Formula, Space group, Method, Result
orthorhombic La2Ir3Ga5 intermetallic, Ibam, DFT-r2SCAN, unscreened plasma energy of free electrons 2.48 eV; least unscreened plasma energy over polarisations 2.11 eV; lowest plasmon 14.55 eV; sunlight absorbed by an opaque piece 49 %; daylight through a 10 nm film 30 %; width of hyperbolic range 0.00 eV
orthorhombic CaMg4Zn2 intermetallic, Cmmm, DFT-r2SCAN, unscreened plasma energy of free electrons 6.73 eV; least unscreened plasma energy over polarisations 6.17 eV; lowest plasmon 11.13 eV; plasmonic quality −ε1/ε2 at 633 nm 1.3; sunlight absorbed by an opaque piece 19 %; daylight through a 10 nm film 26 %
tetragonal Sn5GeSb4, I4/mmm, r2SCAN+rVV10, unscreened plasma energy of free electrons 7.95 eV; lowest plasmon 14.83 eV; plasmonic quality −ε1/ε2 at 633 nm 1.6; sunlight absorbed by an opaque piece 14 %; daylight through a 10 nm film 14 %; width of hyperbolic range 0.00 eV
cubic Ca4Ni intermetallic, Pm-3m, DFT-r2SCAN, unscreened plasma energy of free electrons 3.41 eV; lowest plasmon 5.16 eV; plasmonic quality −ε1/ε2 at 633 nm 0.93; sunlight absorbed by an opaque piece 32 %; daylight through a 10 nm film 44 %; mean interband ε2 from 800 to 2500 nm 34
Ba4Rh3C5, C2/m, DFT-r2SCAN, unscreened plasma energy of free electrons 1.96 eV; least unscreened plasma energy over polarisations 0.60 eV; lowest plasmon 20.25 eV; sunlight absorbed by an opaque piece 61 %; daylight through a 10 nm film 42 %; width of hyperbolic range 0.37 eV
orthorhombic Y2RhCu3 intermetallic, Fmmm, DFT-r2SCAN, unscreened plasma energy of free electrons 4.07 eV; least unscreened plasma energy over polarisations 3.54 eV; lowest plasmon 12.07 eV; plasmonic quality −ε1/ε2 at 633 nm 0.18; sunlight absorbed by an opaque piece 39 %; daylight through a 10 nm film 24 %
tetragonal NbVAl2 intermetallic, P4/mmm, DFT-r2SCAN, unscreened plasma energy of free electrons 3.98 eV; least unscreened plasma energy over polarisations 2.81 eV; lowest plasmon 16.75 eV; plasmonic quality −ε1/ε2 at 633 nm 0.27; sunlight absorbed by an opaque piece 38 %; daylight through a 10 nm film 25 %
YbRh2SiP, I4mm, DFT-r2SCAN, unscreened plasma energy of free electrons 3.43 eV; least unscreened plasma energy over polarisations 3.14 eV; lowest plasmon 17.11 eV; plasmonic quality −ε1/ε2 at 633 nm 0.18; sunlight absorbed by an opaque piece 44 %; daylight through a 10 nm film 31 %
Zr3NiIr2Al3, P-62m, DFT-r2SCAN, unscreened plasma energy of free electrons 3.58 eV; least unscreened plasma energy over polarisations 1.72 eV; lowest plasmon 16.78 eV; sunlight absorbed by an opaque piece 42 %; daylight through a 10 nm film 17 %; width of hyperbolic range 0.00 eV
In2GaBi, P4/mmm, r2SCAN+rVV10, unscreened plasma energy of free electrons 8.77 eV; least unscreened plasma energy over polarisations 7.51 eV; lowest plasmon 11.95 eV; plasmonic quality −ε1/ε2 at 633 nm 1.6; sunlight absorbed by an opaque piece 15 %; daylight through a 10 nm film 11 %
tetragonal SrRhSn3 intermetallic, I4mm, DFT-r2SCAN, unscreened plasma energy of free electrons 3.90 eV; least unscreened plasma energy over polarisations 3.61 eV; lowest plasmon 13.18 eV; plasmonic quality −ε1/ε2 at 633 nm 0.00; sunlight absorbed by an opaque piece 39 %; daylight through a 10 nm film 27 %
CaLaRh4In2, P-6m2, DFT-r2SCAN, unscreened plasma energy of free electrons 3.27 eV; least unscreened plasma energy over polarisations 2.61 eV; lowest plasmon 10.32 eV; plasmonic quality −ε1/ε2 at 633 nm 0.20; sunlight absorbed by an opaque piece 40 %; daylight through a 10 nm film 26 %
tetragonal TaNi12Ge3 (tantalum nickel germanide), P4/mmm, DFT-r2SCAN, unscreened plasma energy of free electrons 2.14 eV; least unscreened plasma energy over polarisations 1.26 eV; lowest plasmon 18.34 eV; plasmonic quality −ε1/ε2 at 633 nm 0.43; sunlight absorbed by an opaque piece 37 %; daylight through a 10 nm film 20 %
La3Si3Cl2, C2/m, r2SCAN+rVV10, unscreened plasma energy of free electrons 1.86 eV; least unscreened plasma energy over polarisations 0.63 eV; lowest plasmon 12.18 eV; sunlight absorbed by an opaque piece 60 %; daylight through a 10 nm film 38 %; width of hyperbolic range 0.04 eV
ZnSi2P3, Imm2, DFT-r2SCAN, unscreened plasma energy of free electrons 4.27 eV; least unscreened plasma energy over polarisations 1.15 eV; lowest plasmon 17.96 eV; interband onset 1.74 eV; sunlight absorbed by an opaque piece 60 %; daylight through a 10 nm film 63 %
monoclinic La3NiRh intermetallic, C2/m, DFT-r2SCAN, unscreened plasma energy of free electrons 2.76 eV; least unscreened plasma energy over polarisations 2.43 eV; lowest plasmon 10.39 eV; plasmonic quality −ε1/ε2 at 633 nm 0.12; sunlight absorbed by an opaque piece 42 %; daylight through a 10 nm film 26 %